According to LDA, orthorhombic Cu2SrSiTe4 in I222 has a formation energy of -0.38 eV per atom.